Simulation summary

Formula	Symmetry	System	Method	Remark	Result
bixbyite In₂O₃	-	Hf_In-N_O associate, charge 0, on the In site with 6 O at 2.13 to 2.23 Å	DFT-r2SCAN	-	q_Bader(O) averaged over 2 atoms 2.3 Å from the defect center -1.32 e; q_Bader(O) for one atom 2.5 Å from the defect center -1.32 e; q_Bader(In) averaged over 2 atoms 2.6 Å from the defect center 1.88 e; q_Bader(O) for one atom 2.6 Å from the defect center -1.32 e; q_Bader(In) for one atom 2.9 Å from the defect center 1.87 e; q_Bader(O) for one atom 3.0 Å from the defect center -1.32 e
non-crystalline In–Ga–Zn oxide with [In]:[Ga]:[Zn] = 5:1:3	-	nearest metal to an H on metal at an O vacancy holding two H (charge 0)	HSE06 ΔSCF on r2SCAN geometries	not checked against measurements; a learned potential made the glass; some sites include a lasting rearrangement of the glass	In 3d XPS binding-energy shift from the element's average in the defect-free film (mean over 8 In-occupied sites) 0.02 eV; min. ΔBE(In 3d) (8 In sites, vs. mean In BE of the defect-free film) -0.64 eV; In 3d chemical shift with respect to the average In 3d binding energy in the defect-free film, highest of 8 sites where that atom is indium 0.64 eV; In 3d binding energy shift scatter (1σ, 8 sites where the selected atom is In) 0.40 eV; In 3d core-level binding energy shift relative to the In average in the defect-free film, averaged over the 4 sites bonded to 4 O and 1 H 0.12 eV; In 3d core-level binding energy shift relative to the In average in the defect-free film, averaged over the 3 sites bonded to 5 O and 1 H -0.19 eV
the reaction cyclo[C(O)CHCH2CHCHCHCHCH]* → cyclo[C(O)CCH2CHCHCHCHCH]* + H* on Rh(100)	-	-	harmonic transition-state theory on RPBE//rev-vdW-DF2	-	log10 of the forward rate coefficient in s⁻¹ at 200 °C 3.2; log10 of the forward rate coefficient in s⁻¹ at 300 °C 4.9; log10 of the forward rate coefficient in s⁻¹ at 400 °C 6.2; log10 of the reverse rate constant in s⁻¹ at 300 °C, per site at unit coverages 8.3
C interstitial near the SiO₂/4H-SiC(11-20) interface	-	2.5 Å into the amorphous SiO2 from interface 2, bonded to 2 O + 1 Si at charge +2, bonded to 2 O + 1 Si at charge -2	HISS	one site in one model; includes a wider rearrangement of the stack; the defect moves or rebonds away from this site; the same calculation in HSE06 missed its lab check	Fermi level above the 4H-SiC VBM at which charge states +1 and 0 have equal formation energy 1.28 eV
non-crystalline In–Ga–Zn oxide with [In]:[Ga]:[Zn] = 1:1:2	-	Zn atom (bonded to 3 O and 1 H; to 4 O without the defect; 1.81 Å from the defect) at an O vacancy holding one H (charge +1; as H on metal; the missing O was bonded to 1 In and 2 Zn; nearest metals Zn at 1.9 Å, Zn at 1.9 Å, In at 2.8 Å, Ga at 3.2 Å and Ga at 3.4 Å)	LAK on r2SCAN geometries	such values missed their lab check; a learned potential made the glass	⁶⁷Zn quadrupolar coupling constant C_Q 22.4 MHz
amorphous Ta3N5	-	one triplet O2 molecule, at one cell's lowest site, centred 2.27 Å from the nearest atom of the undisturbed glass, closest contact O to Ta 2.28 Å	r2SCAN on r2SCAN+rVV10 geometries	not checked against measurements; a learned potential made the glass; the search can miss sites where the gas takes an electron or reacts; for the intact gas, which may also react with the glass; the gas is partly an ion, which semilocal DFT favours; some of the gas's spin passes to the glass	solution energy (relative to the free gas, negative if bound) 1.07 eV
clean, dimerized Si₀.₅Ge₀.₅(100) with p(2x2) dimer buckling	-	O atom (in O3Ru; bonded to Ru, and to Si of the surface) of reacted RuO4 (split into ORu (on Ge and Si), 2 × O (on Ge and Si) and O (on Si)), coverage 0.82 per nm²	r2SCAN ΔSCF on r2SCAN+rVV10 geometries	its lab check passed, but had no case like this; one random arrangement of the alloy; other products may be lower	O 1s core-level binding energy (CLBE, from the surface's pre-adsorption vacuum level, aligned to one measured peak) 534.14 eV
α-cristobalite SiO2(101) with 4.9 single silanols per nm²	-	N atom (in a molecule with no bond to the surface; bonded to 2 C and Zr; accepting an H bond from O; one of 3 alike) of intact adsorbed ZrCp(NMe2)3, coverage 0.61 per nm²	r2SCAN ΔSCF on r2SCAN+rVV10 geometries	not checked against measurements; at best metastable, as a reacted form is lower	ΔBE N 1s vs. isolated ZrCp(NMe2)3 molecule (N bonded to 2 C and Zr, 3-atom average) 0.79 eV; initial-state part of the N 1s shift (relative to N bonded to 2 C and Zr in gaseous ZrCp(NMe2)3, a mean over 3 such atoms) 1.23 eV; final-state (screening) part of the N 1s shift (relative to N bonded to 2 C and Zr in gaseous ZrCp(NMe2)3, a mean over 3 such atoms) -0.44 eV
hydroxylated wurtzite ZnO(0001), with 5.6 bridging OH per nm²	-	F atom (bonded to C; one of 6 alike) of intact adsorbed hexafluoroacetylacetone (enol), coverage 0.92 per nm²	r2SCAN ΔSCF on r2SCAN+rVV10 geometries	its lab check passed, but had no case like this; the slab has an unscreened polarization field; the slab's own field lowers the top's lines by roughly 0.2 eV against the substrate's; a bond of the surface opens	F 1s core-level binding energy (CLBE, from the surface's pre-adsorption vacuum level, aligned to one measured peak) 691.19 eV
adsorbate-free Mo(110)	-	band of the rock of CH3 bonded to C (mixed with the skeletal bend at CH bonded to two C and N; the 7th highest in wavenumber of 8 such; one mode per cell) at the reacting site after the step SiH3(NiPr2) → SiH3* + NiPr2*, 1.1 nm² cell	r2SCAN+rVV10	the product may have lower forms	relative contribution of the named vibration to the band 45 %
Si–Si bond rupture in aqueous medium with F⁻ as the etching species (silicon represented by the cluster SiH₂(SiH₃)–SiH₃)	-	4 further explicit waters, etchant at 1 mol/L, associative path	ωB97M-V/C-PCM//B3LYP-D4	this method missed its lab check	reactant-complex free energy at 25 °C, referenced to the free reactants 35.5 kJ/mol; G_rel of the 1st TS (forming Si–F bond, 25 °C, zero at separated reactants) 60.1 kJ/mol; ΔG of the first intermediate (adduct) vs. separated reactants at 25 °C 47.8 kJ/mol; Gibbs energy of the second transition state relative to the separated reactants (Si-O forms and Si-Si breaks, 25 °C) 104.0 kJ/mol; relative Gibbs energy ΔG of INT2 (bond cleaved, incoming group bound to the central atom, 25 °C, separated reactants as zero) 78.2 kJ/mol; relative free energy of TS3 (2 H transfers, 25 °C, isolated reactants = 0) 93.9 kJ/mol
short-circuited RuO₂(100)/Hf₀.₅Zr₀.₅O₂(001)/RuO₂(100) capacitor with a polar Pca2_1 film and O-terminated electrodes	-	8 cation planes thick, ordered alloy, rutile RuO2 strained to fit the film, abrupt single-domain model, polarization counted from cubic fluorite, with 1/2 O added and 1/2 H added for each outermost cation at its top interface, polarized toward the top interface	PBEsol with a finer k-mesh on r2SCAN+rVV10 geometries	not checked against measurements; an energy is sensitive to spin; the reference film became distorted at an interface; includes any change in the interface's reconstruction	interface hydroxylation energy per OH relative to the stoichiometric interface, from O₂ and H₂ at 0 K, uncorrected -2.19 eV per OH added
rhombohedral AlLaO₃	R-3c	Znᵢ defect, with the pure elements as reservoirs	rev-vdW-DF2 with HSE06 band edges	a lower state may be missing; not checked against measurements	formation energy ΔE_f with the Fermi level at the center of the bandgap 5.88 eV; lowest-formation-energy charge state at midgap 2 e
AbC–BccB-stacked parallel van der Waals heterobilayer of GaSe-type InS on SnSe₂	-	sites lettered from the bottom, anions in capitals, strained to a common lattice	HSE06-D3(BJ) on r2SCAN+rVV10 geometries	not checked against measurements	potential step (top vacuum minus bottom vacuum) -8.0 mV
bare monoclinic HfO2(001)	-	surface Hf atom (bonded to 4 O, and to 2 Cl of the adsorbate; 0.8 Å below the adsorbate-free surface's top heavy atom) beside intact adsorbed BCl3, coverage 0.95 per nm²	PBEsol ΔSCF on r2SCAN+rVV10 geometries	its lab check passed, but had no case like this; the surface is metastable, as it has a lower form; its calibration, in a metal, may not carry over; at best metastable, as a reacted form is lower; a bond of the surface opens; less sure for a transition metal in a compound	Hf 4f7/2 core-level binding energy (CLBE, from the surface's pre-adsorption vacuum level, aligned to one measured peak) 22.06 eV
Zn substituting for Ti at the (131) twin boundary in C54 TiSi2	-	2.74 solute atoms per nm², with a the shortest axis and c the longest	DFT-r2SCAN	-	shortest Zn-Si contact 2.46 Å; shortest Zn-Ti contact 2.94 Å; Zn solute Bader net charge 0.21 e; change in grain boundary normal expansion with respect to the clean boundary 0.08 Å
HfAl₂O₅ (amorphous)	-	reaction Hf-O + H2 → Hf-H + H-O of one molecule with one Hf-O bond, at one 2.11 Å bond picked as typical, with the attacked Hf bonded to 8 O, and the leaving O to 2 Al and 1 Hf at angles of 106° and 113° to the bond	r2SCAN+rVV10	barely checked against measurements; a learned potential made the glass; other bonds change too; probably about 0.2 eV too low, to judge by coupled cluster on molecules; the search is unsure in glasses with a metal; the attacked bond doesn't fully break	relative TS energy ΔE_TS (w.r.t. the gas-phase reactant and guest-free glass) 2.40 eV; activation energy relative to the molecule's lowest-energy state next to the bond 0.97 eV
H adsorbed on Pd(111)	-	the most weakly bound atom of an adsorbed layer of 10.1 H atoms/nm² (6 per cell), with the others left on the surface, most stable site	rev-vdW-DF2	-	maximum displacement of a substrate atom due to all H atoms in the supercell 0.06 Å; E_strain of the host lattice (whole cell, due to all H atoms) 0.06 eV
4H-CSi	-	S_C-V_Si associate, on the hexagonal site of C and the quasi-cubic site of Si, net spin 2 μB at charge 0 and 1 μB at charge -1	DD-r2SCAN + one-dimensional multiphonon theory with HSE06 coupling	the spin is unsure; from an extrapolated curve; other routes probably dominate; such values missed their lab check badly, and real capture can be far faster	direct multiphonon hole capture cross-section at 300 K, charge state -1 1.8e-23 cm²
non-crystalline In–Ga–Zn oxide with [In]:[Ga]:[Zn] = 1:1:4	-	O atom (bonded to 1 In and 2 Zn; 3.64 Å from the defect) at an O vacancy with one H 3.6 Å away (charge -1; as H on metal; the missing O was bonded to 2 In and 2 Zn; the metals nearest to the vacant site are In at 1.8 Å, In at 2.1 Å, Zn at 2.3 Å, Zn at 2.4 Å and In at 3.5 Å)	DFT-r2SCAN	not checked against measurements; a learned potential made the glass; it may ionize in a larger cell; metals trap two of the electrons, and in HSE06 such forms are almost never as stable as charge +1; without the cell's charged background, about 0.2 eV higher per unit of positive charge; with the core hole its sign may differ	initial-state O 1s binding energy relative to the average for oxygen in the defect-free film -0.91 eV; defect-induced initial-state shift in the O 1s binding energy of the same atom -0.29 eV
one additional B atom incorporated in an amorphous Ti₄₂Si₈N₅₀ matrix	-	in one cell, at the most stable site, with nearby atoms N 1.50, N 1.50, Si 2.10, Ti 2.40, Ti 2.81, Ti 2.96, Ti 2.97 Å away, without zero-point energy	PBEsol on rescaled r2SCAN geometries	not checked against measurements; the glass itself settled at a site, which makes this unsure; a cell of the glass isn't fully settled; a learned potential made the glass	solution energy per solute atom at the energetically preferred site, with respect to α-rhombohedral boron -1.19 eV
amorphous In-Ga-Zn oxide (In:Ga:Zn = 1:4:1)	-	O atom (bonded to 1 In, 2 Ga and 1 Zn at 1.88 to 2.29 Å), defect-free, quenched sample 5	DFT-r2SCAN	such values missed their lab check; a learned potential made the glass	¹⁷O QCC (C_Q) -4.14 MHz; electric-field-gradient (EFG) asymmetry η 0.25
zinc-blende InP	F-43m	P_In defect, net spin 0 μB at charge +2 and 1 μB at charge +1	r2SCAN + one-dimensional multiphonon theory with HSE06 coupling	from an extrapolated curve; such values missed their lab check badly, and real capture can be far faster	direct multiphonon hole capture cross-section at 300 K, charge state +1 1.1e-16 cm²
SnSSe (S-Sn-Se from the top) on ZrS₂ in the AbC CbA stacking	-	sites lettered from the bottom, anions in capitals, strained to a common lattice	rev-vdW-DF2	not checked against measurements	potential step (top vacuum minus bottom vacuum) -221.1 mV
NV	P-6m2	Rh diffusion via vacancies, on V's site, paired with a vacancy of V	DFT-r2SCAN	-	Bader charge of Rh in the lowest-energy configuration 0.56 e; magnetic moment of the rhodium atom in the minimum-energy configuration 0 μ_B; relaxation volume in the lowest-energy state 1.4 Å³; minimum Rh-N distance in the ground state 2.02 Å
H₂ (one molecule) on pristine free-standing single-layer 1H-WS₂	-	-	rev-vdW-DF2 on r2SCAN+rVV10 geometries	r2SCAN+rVV10 missed its lab check on the few such cases measured; the gas bonds to the opening on its way, and may stay there; the molecule splits and forms again on the way; partly strain, at r2SCAN+rVV10's lattice constant	potential energy at the permeation saddle point relative to infinite gas–sheet separation 5.31 eV
non-crystalline In–Ga–Zn oxide with [In]:[Ga]:[Zn] = 2:1:2	-	O atom (bonded to 2 In, 1 Ga and 1 Zn; 2.82 Å from the defect) at an O vacancy (charge 0; the missing O was bonded to 1 Ga and 3 Zn; nearest metals Zn at 1.2 Å, Ga at 1.9 Å, Zn at 2.3 Å, Zn at 2.6 Å and Zn at 3.6 Å)	DFT-r2SCAN	such values missed their lab check; a learned potential made the glass; the sign means little, as η is near 1	¹⁷O QCC (C_Q) 1.84 MHz; electric-field-gradient (EFG) asymmetry η 0.92
the gas-phase dissociative ionization e⁻ + AsH2(hmds) → AsH2⁺ + hmds + 2 e⁻	-	hmds: bis(trimethylsilyl)amido	B2GP-PLYP-D3(BJ)//ωB97X-D3(BJ)	not checked against measurements	thermochemical reaction threshold ΔE(0 K) 12.35 eV
Ge	Fd-3m	ordered alloy formed by replacing 1 out of every 16 Ge atoms with S, neutral Ge15S cell of symmetry R3m, in tension along [111], other stresses relaxed	DFT-r2SCAN	-	lateral strain in the [1-10] direction at 15% elongation -2.3 %; lateral strain in the [1-10] direction at 17.5% elongation -2.5 %; lateral strain in the [1-10] direction at 20% elongation -2.7 %; lateral strain in the [1-10] direction at 22.5% elongation -2.9 %
reconstructed β-Si₃N₄(0001) surface, free of adsorbates	-	one impact of a neutral 50 eV Ar atom, incident at 30° from the normal, on a line that passes 0.99 Å from N 1.7 Å below the top and 1.98 Å from Si 1.9 Å below the top, slab at 0 K, depths below the host's highest atom, negative above it	r2SCAN molecular dynamics	one trajectory, not a mean	projectile kinetic energy E_k at time 0.8 fs 50.03 eV; projectile kinetic energy E_k at time 5 fs 49.95 eV; projectile kinetic energy E_k at time 9.2 fs 49.56 eV; projectile kinetic energy E_k at time 13.4 fs 48.05 eV; projectile kinetic energy E_k at time 17.6 fs 42.52 eV; projectile kinetic energy E_k at time 23.1 fs 30.67 eV
rutile O₂Sn	P4₂/mnm	P_O defect, charge +3, P relaxed off the site, like an interstitial beside a vacancy, no free-carrier scattering, 1e20 defects/cm³	PBEsol (partly with r2SCAN force constants) + T-matrix and Boltzmann transport	the same calculation in r2SCAN missed its lab check on dopants that give free carriers; the defect's scattering is probably a little low	average rate of phonon scattering by defects at 1.5 THz 74 ns⁻¹; average rate of phonon scattering by defects at 2 THz 200 ns⁻¹; average rate of phonon scattering by defects at 3 THz 160 ns⁻¹; average rate of phonon scattering by defects at 4 THz 200 ns⁻¹; average rate of phonon scattering by defects at 6 THz 170 ns⁻¹; average rate of phonon scattering by defects at 8 THz 190 ns⁻¹
the aqueous cleavage of the Ge-Si bond of GeH(SiH3)2-SiH3 (a cluster model of SiGe) by NH2O⁻	-	3 further explicit waters, etchant at 1 mol/L, direct path with no adduct	LC-ωPBE-D3(BJ)/SMD//B3LYP-D4	this method missed its lab check	reactant-complex free energy at 25 °C, referenced to the free reactants 31.2 kJ/mol; Gibbs free energy of the intermediate (bond cleaved, new group on the central atom) relative to the separated reactants at 25 °C 131.9 kJ/mol; ΔG‡ of TS2 (Ge–O bond making with H transfer, 25 °C) measured from the separated reactants 147.6 kJ/mol; ΔG(separated reactants → product complex) at 25 °C 50.0 kJ/mol